## intermediate in the aqueous cleavage of the Si-C bond of SiF3-CH3 (a cluster model of a low-k organosilicate) by acid hydrolysis with H3O⁺, 2 further explicit waters, etchant at 1 mol/L, associative path; at this point: adduct
ωB97M-V/SMD//B3LYP-D4 results
WBI(Si–C_leaving): 0.83
IAO net charge q(Si) of the central atom: 1.96 e
intrinsic atomic orbital (IAO) charge of the departing carbon: -0.94 e
Si-O Wiberg bond order (new bond): 0.28

## first transition state in the aqueous cleavage of the Si-C bond of Si(OH)3-C(SiH3)3 (a cluster model of SiC or SiCO) by OH⁻, 3 further explicit waters, etchant at 1 mol/L, associative path; at this point: Si-O forms
ωB97M-V/SMD//B3LYP-D4 results
WBI(Si–C_leaving): 0.68
IAO net charge q(Si) of the central atom: 1.77 e
intrinsic atomic orbital (IAO) charge of the departing carbon: -1.44 e
Wiberg bond index (WBI) for the incipient Si–O bond: 0.23

## first transition state in the aqueous cleavage of the Si-C bond of Si(OH)3-CH2NH2 (a cluster model of a low-k film, as made or after a plasma) by acid hydrolysis with H3O⁺, 3 further explicit waters, etchant at 1 mol/L, associative path; at this point: Si-O forms
ωB97M-V/SMD//B3LYP-D4 results
WBI(Si–C_leaving): 0.74
IAO net charge q(Si) of the central atom: 1.80 e
intrinsic atomic orbital (IAO) charge of the departing carbon: -0.57 e
Wiberg bond index (WBI) for the incipient Si–O bond: 0.21

## the first transition state in the aqueous cleavage of the Si-C bond of Si(OH)2F-CH2SiH3 (a cluster model of SiC or SiCO) by F⁻, 3 further explicit waters, etchant at 1 mol/L, associative path; at this point: Si-F forms
ωB97M-V/SMD//B3LYP-D4 results
WBI(Si–C_leaving): 0.76
IAO net charge q(Si) of the central atom: 1.87 e
intrinsic atomic orbital (IAO) charge of the departing carbon: -1.13 e
Wiberg bond index (WBI) for the incipient Si–F bond: 0.16

## second transition state in the aqueous oxidation of the Si-C bond of Si(OH)3-CH3 (a cluster model of a low-k organosilicate) by H2O2, 3 further explicit waters, etchant at 1 mol/L, multistep oxidation; at this point: C-O forms, Si-C breaks and O-O breaks
ωB97M-V/SMD//B3LYP-D4 results
remark: probably too high, as this functional overestimates saddles with a long O-O bond
WBI(Si–C_leaving): 0.55
IAO net charge q(Si) of the central atom: 1.83 e
intrinsic atomic orbital (IAO) charge of the departing carbon: -0.81 e

## transition state in the aqueous cleavage of the Si-C bond of Si(OH)3-CH2SiH3 (a cluster model of SiC or SiCO) by water, no further explicit waters, etchant at 1 mol/L, direct path with no adduct; at this point: Si-O forms, Si-C breaks and H transfer
ωB97M-V/SMD//B3LYP-D4 results
WBI(Si–C_leaving): 0.41
IAO net charge q(Si) of the central atom: 1.89 e
intrinsic atomic orbital (IAO) charge of the departing carbon: -1.10 e
Wiberg bond index (WBI) for the incipient Si–O bond: 0.40

## transition state 1 of the Si(NH2)3-CH2SiH3 + HF2⁻ reaction in water (Si–C scission, cluster model of SiCN), 3 further explicit waters, etchant at 1 mol/L, associative path; at this point: Si-F forms
ωB97M-V/SMD//B3LYP-D4 results
WBI(Si–C_leaving): 0.77
IAO net charge q(Si) of the central atom: 1.67 e
intrinsic atomic orbital (IAO) charge of the departing carbon: -1.11 e
Wiberg bond index (WBI) for the incipient Si–F bond: 0.16

## first transition state in the aqueous cleavage of the Si-C bond of Si(OH)3-CH2SiH3 (a cluster model of SiC or SiCO) by HF2⁻, 6 further explicit waters, etchant at 1 mol/L, associative path; at this point: Si-F forms
ωB97M-V/SMD//B3LYP-D4 results
WBI(Si–C_leaving): 0.77
IAO net charge q(Si) of the central atom: 1.81 e
intrinsic atomic orbital (IAO) charge of the departing carbon: -1.12 e
Wiberg bond index (WBI) for the incipient Si–F bond: 0.20

## second transition state in the aqueous cleavage of the Si-C bond of SiF3-CH3 (a cluster model of a low-k organosilicate) by OH⁻ with N(CH3)4⁺, 3 further explicit waters, etchant at 1 mol/L, its parts already together, associative path; at this point: Si-O forms, Si-C breaks and H transfer
ωB97M-V/SMD//B3LYP-D4 results
WBI(Si–C_leaving): 0.37
IAO net charge q(Si) of the central atom: 1.93 e
intrinsic atomic orbital (IAO) charge of the departing carbon: -0.91 e
Wiberg bond index (WBI) for the incipient Si–O bond: 0.41

## second transition state in the aqueous cleavage of the Si-C bond of SiF3-CH2SiH3 (a cluster model of SiC or SiCO) by acid hydrolysis with H3O⁺, 3 further explicit waters, etchant at 1 mol/L, associative path; at this point: Si-O forms, Si-C breaks and 3 H transfers
ωB97M-V/SMD//B3LYP-D4 results
WBI(Si–C_leaving): 0.49
IAO net charge q(Si) of the central atom: 1.97 e
intrinsic atomic orbital (IAO) charge of the departing carbon: -1.07 e

## intermediate in the aqueous cleavage of the Si-C bond of Si(OH)2F-CH3 (a cluster model of a low-k organosilicate) by acid hydrolysis with H3O⁺, 3 further explicit waters, etchant at 1 mol/L, associative path; at this point: adduct
ωB97M-V/SMD//B3LYP-D4 results
WBI(Si–C_leaving): 0.80
IAO net charge q(Si) of the central atom: 1.85 e
intrinsic atomic orbital (IAO) charge of the departing carbon: -0.93 e

## intermediate in the aqueous cleavage of the Si-C bond of Si(OH)3-CH2SiH3 (a cluster model of SiC or SiCO) by F⁻, 1 further explicit water, etchant at 1 mol/L, associative path; at this point: adduct
ωB97M-V/SMD//B3LYP-D4 results
WBI(Si–C_leaving): 0.71
IAO net charge q(Si) of the central atom: 1.82 e
intrinsic atomic orbital (IAO) charge of the departing carbon: -1.12 e
Si-F Wiberg bond order (new bond): 0.43

## first transition state in the aqueous cleavage of the Si-C bond of SiF3-CH3 (a cluster model of a low-k organosilicate) by water (helped by NH3), 3 further explicit waters, etchant at 1 mol/L, associative path; at this point: Si-O forms and H transfer
ωB97M-V/SMD//B3LYP-D4 results
WBI(Si–C_leaving): 0.85
IAO net charge q(Si) of the central atom: 2.01 e
intrinsic atomic orbital (IAO) charge of the departing carbon: -0.96 e
Wiberg bond index (WBI) for the incipient Si–O bond: 0.06

## third transition state in the aqueous cleavage of the Si-C bond of SiF3-CH3 (a cluster model of a low-k organosilicate) by OH⁻, 4 further explicit waters, etchant at 1 mol/L, associative path; at this point: Si-C breaks and H transfer
ωB97M-V/SMD//B3LYP-D4 results
WBI(Si–C_leaving): 0.37
IAO net charge q(Si) of the central atom: 1.93 e
intrinsic atomic orbital (IAO) charge of the departing carbon: -0.91 e

## intermediate in the aqueous cleavage of the Si-C bond of Si(OH)3-CH=CH2 (a cluster model of a low-k film, as made or after a plasma) by acid hydrolysis with H3O⁺, 3 further explicit waters, etchant at 1 mol/L, direct path with no adduct; at this point: with the bond whole
ωB97M-V/SMD//B3LYP-D4 results
WBI(Si–C_leaving): 0.17
IAO net charge q(Si) of the central atom: 1.94 e
intrinsic atomic orbital (IAO) charge of the departing carbon: -0.30 e

## second transition state in the aqueous cleavage of the Si-C bond of Si(OH)3-CH3 (a cluster model of a low-k organosilicate) by OH⁻, 3 further explicit waters, etchant at 1 mol/L, associative path; at this point: Si-C breaks and H transfer
ωB97M-V/SMD//B3LYP-D4 results
WBI(Si–C_leaving): 0.19
IAO net charge q(Si) of the central atom: 1.88 e
intrinsic atomic orbital (IAO) charge of the departing carbon: -1.08 e

## first transition state in the aqueous cleavage of the Si-C bond of Si(CH3)2(OH)-CH3 (a cluster model of a low-k organosilicate) by HF, 3 further explicit waters, etchant at 1 mol/L, dissociative path; at this point: Si-C breaks and H transfer
ωB97M-V/SMD//B3LYP-D4 results
WBI(Si–C_leaving): 0.43
IAO net charge q(Si) of the central atom: 1.67 e
intrinsic atomic orbital (IAO) charge of the departing carbon: -0.88 e

## the intermediate in the aqueous cleavage of the Si-C bond of Si(CH2SiH3)F2-CH2SiH3 (a cluster model of SiC or SiCO) by OH⁻, 3 further explicit waters, etchant at 1 mol/L, associative path; at this point: adduct
ωB97M-V/SMD//B3LYP-D4 results
WBI(Si–C_leaving): 0.76
IAO net charge q(Si) of the central atom: 1.75 e
intrinsic atomic orbital (IAO) charge of the departing carbon: -1.10 e
Si-O Wiberg bond order (new bond): 0.66

## first transition state in the aqueous cleavage of the Si-C bond of Si(OH)3-CH2Cl (a cluster model of a low-k film, as made or after a plasma) by water, 3 further explicit waters, in pure water, associative path; at this point: Si-O forms
ωB97M-V/SMD//B3LYP-D4 results
WBI(Si–C_leaving): 0.74
IAO net charge q(Si) of the central atom: 1.80 e
intrinsic atomic orbital (IAO) charge of the departing carbon: -0.69 e
Wiberg bond index (WBI) for the incipient Si–O bond: 0.20

## first transition state in the aqueous cleavage of the Si-C bond of Si(OSiH3)2(OH)-CH3 (a cluster model of a low-k organosilicate) by OH⁻, 3 further explicit waters, etchant at 1 mol/L, associative path; at this point: Si-O forms and H transfer
ωB97M-V/SMD//B3LYP-D4 results
WBI(Si–C_leaving): 0.79
IAO net charge q(Si) of the central atom: 1.80 e
intrinsic atomic orbital (IAO) charge of the departing carbon: -0.92 e
Wiberg bond index (WBI) for the incipient Si–O bond: 0.17

## second transition state in the aqueous cleavage of the Si-C bond of Si(OH)3-CH2Cl (a cluster model of a low-k film, as made or after a plasma) by OH⁻, 3 further explicit waters, etchant at 1 mol/L, associative path; at this point: Si-C breaks and H transfer
ωB97M-V/SMD//B3LYP-D4 results
WBI(Si–C_leaving): 0.17
IAO net charge q(Si) of the central atom: 1.89 e
intrinsic atomic orbital (IAO) charge of the departing carbon: -0.80 e

## second transition state in the aqueous cleavage of the Si-C bond of Si(OH)3-CH2SiH3 (a cluster model of SiC or SiCO) by water (helped by NH3), 3 further explicit waters, etchant at 1 mol/L, associative path; at this point: Si-C breaks and H transfer
ωB97M-V/SMD//B3LYP-D4 results
WBI(Si–C_leaving): 0.17
IAO net charge q(Si) of the central atom: 1.89 e
intrinsic atomic orbital (IAO) charge of the departing carbon: -1.24 e

## second transition state in the aqueous cleavage of the Si-C bond of SiF3-CH3 (a cluster model of a low-k organosilicate) by water (helped by ethylenediamine), 3 further explicit waters, etchant at 1 mol/L, associative path; at this point: Si-O forms and H transfer
ωB97M-V/SMD//B3LYP-D4 results
WBI(Si–C_leaving): 0.71
IAO net charge q(Si) of the central atom: 1.84 e
intrinsic atomic orbital (IAO) charge of the departing carbon: -0.92 e
Wiberg bond index (WBI) for the incipient Si–O bond: 0.38

## second transition state in the aqueous cleavage of the Si-C bond of SiF3-CH3 (a cluster model of a low-k organosilicate) by water, 1 further explicit water, in pure water, associative path; at this point: Si-C breaks and H transfer
ωB97M-V/SMD//B3LYP-D4 results
WBI(Si–C_leaving): 0.41
IAO net charge q(Si) of the central atom: 1.97 e
intrinsic atomic orbital (IAO) charge of the departing carbon: -0.92 e